Formula  Space group  Case  Functional  Remark  Three-axis average of the transverse orbital MR at a field-mean free path product of 100 T nm [%]  Three-axis average of the transverse orbital MR at a field-mean free path product of 1000 T nm [%]  Longitudinal orbital magnetoresistance Δρ/ρ at Bℓ = 100 T nm, averaged over three axes [%]  Longitudinal orbital magnetoresistance Δρ/ρ at Bℓ = 1000 T nm, averaged over three axes [%]
Ca2InPd2  C2/c  r2SCAN-relaxed structure, b < c < a  r2SCAN + Boltzmann transport with a constant mean free path  not checked against measurements  3.1  57  1.8  32
Hf3Ge2  P4/mbm  r2SCAN structure  LAK + Boltzmann transport with a constant mean free path  not checked against measurements  0.70  25  0.32  7.1
AgCd  Pm-3m  r2SCAN structure  LAK + Boltzmann transport with a constant mean free path  not checked against measurements; the lattice has imaginary phonons at 295 K in one or more functionals  0.72  18  0.18  6.7
In2LiPt  Fm-3m  at the r2SCAN equilibrium geometry  HSE06 + Boltzmann transport with a constant mean free path  not checked against measurements  0.94  24  0.71  19
BaPb6Rh3  Cmcm  after r2SCAN structural relaxation, unit cell with c < a < b  PBEsol + Boltzmann transport with a constant mean free path  not checked against measurements  4.6  110  2.1  25
GaNiY  Pnma  r2SCAN cell and atomic positions, with c > a > b  HSE06 + Boltzmann transport with a constant mean free path  not checked against measurements  2.2  46  1.4  25
theta-dinickel silicide  P63/mmc  at the r2SCAN equilibrium geometry  r2SCAN + Boltzmann transport with a constant mean free path  not checked against measurements; the lattice has imaginary phonons at 295 K in one or more functionals  0.73  19  0.38  9.6
AlPtZr  P-62c  at the r2SCAN equilibrium geometry  LAK + Boltzmann transport with a constant mean free path  not checked against measurements  1.9  60  0.94  17
GaGeSr  P63/mmc  at the r2SCAN equilibrium geometry  PBEsol + Boltzmann transport with a constant mean free path  not checked against measurements  1.2  37  0.38  13
Ge2Ni2Y  I4/mmm  at the r2SCAN equilibrium geometry  PBEsol + Boltzmann transport with a constant mean free path  not checked against measurements  0.92  21  0.45  9.5
LaAl2Ge2  P-3m1  r2SCAN structure  PBEsol + Boltzmann transport with a constant mean free path  not checked against measurements  0.79  37  0.55  27
NbNiP  Pnma  r2SCAN cell and atomic positions, with c > a > b  HSE06 + Boltzmann transport with a constant mean free path  not checked against measurements  7.8  210  4.2  42